With DFT-PBE, we obtain for NbTaO5 (#31) (+3% uniaxial strain along [001], other dimensions held) a uniaxial stress, positive in tension of 8.491 GPa.
Calculations on ordered Mg0.25Cd0.25Zn0.5O (#156) with DFT-PBEsol yield a hole mass (harmonic mean over directions) of 0.604 m_e, a shear modulus (Hill average) of 31.65 GPa, a Young's modulus (Hill average) of 87.54 GPa, an elastic constant C11 of 167.5 GPa and an elastic constant C12 of 99.45 GPa.
With DFT-PBEsol, we obtain for Zr2Ba3Te7 (#139) a volume of 36.3 Å³/atom.
With DFT-HSE06, we obtain for MnCaLi3As3 (#148) a net moment of 0.00 μB/atom.
With rigid-ion Morse (force field), we obtain for TiSiO4 (#216) a lowest optical phonon at the zone centre (negative if imaginary) of 80.56 cm⁻¹.
With PET-OMat-S (machine-learned potential), we obtain for AgW4Ta3 (#6) a volume of 17.0 Å³/atom.
Calculations on WTi2Ge6 (#21) (+3% biaxial strain in the (001) plane, other dimensions held) with DFT-PBEsol yield a density of states within about 0.2 eV of the Fermi level of 0.339 states/eV per atom, an energy relative to the unstrained cell of 26.73 meV/atom and a mean in-plane stress, positive in tension of 8.827 GPa.
Calculations on Al2AsBi (#156) with PET-MAD-S 1.6 (machine-learned potential) yield a bulk modulus of 54 GPa.
Calculations on In4Ag (#68) with DFT (LDA) yield a density of states within about 0.2 eV of the Fermi level of 0.416 states/eV per atom.
Calculations on Ba3O2Se (#164) with DFT-r2SCAN yield a density of 5.661 g/cm³, a mean distance to the nearest neighbour of 2.894 Å, a lattice constant a of 4.148 Å, a lattice constant c of 10.29 Å and a mean distance from the Ba site to its 6 nearest neighbours of 2.955 Å.
With r2SCAN+SOC, we obtain for WNb (#221) (at 12 GPa) (remark: doubtful: the k-mesh, or the interpolation on it, may be too coarse) a density of states within about 0.2 eV of the Fermi level of 0.522 states/eV per atom.
With DFT-PBEsol, we obtain for BaCa3O (#221) a density of states within about 0.2 eV of the Fermi level of 0.673 states/eV per atom.
Calculations on L12 Ni3Pt with MEAM (force field) yield a volume of 12.0 Å³/atom.
Calculations on Ni9PtFeMn (#38) with PET-OMat-S (machine-learned potential) yield an energy of formation of -0.09 eV/atom.
Calculations on InSc2Y3N6 (#10) with PET-OMat-S (machine-learned potential) (remark: without LO-TO splitting) yield a top optical phonon of 604 cm-1.
Calculations on ordered W0.5Mo0.5S0.5Te1.5 (#156) with DFT (LDA) yield a calculated band gap of 0.37 eV.
With TPSS, we obtain for bcc Ag (remark: doubtful: it includes the strain energy of another functional's geometry) an energy relative to the hcp structure of 27.56 meV/atom.
With r2SCAN+D4, we obtain for TeBr2 (#136) (at 4 GPa) a volume of 33.8 Å³/atom.
With PET-OMat-S (machine-learned potential), we obtain for FeTi2La3O9 (#123) (at 16 GPa) a volume of 11.3 Å³/atom.
Calculations on ZnBaSe2 (#156) (at 2 GPa) with DFT-PBE yield a volume of 32.4 Å³/atom.
Calculations on Ti2Ba3O7 (#42) (+2% biaxial strain in the (001) plane) with DFT-PBE yield a mean electron mass of 0.98 m_e.
Calculations on VPBr (P-6m2) with PBE+D3(BJ) yield a volume of 17.4 Å³/atom.
With DFT-PBEsol, we obtain for a sheet of TiSnS4 (+2% biaxial strain in its plane) (remark: doubtful: the gap is so narrow that the bands may be crossed or inverted) a calculated smallest direct gap of 0.582 eV.
Calculations on 1T-TiSe2 (#164) (-3.6% biaxial strain in the (0001) plane, other dimensions held) with DFT (LDA) (remark: without LO-TO splitting) yield a top optical phonon of 340 cm-1.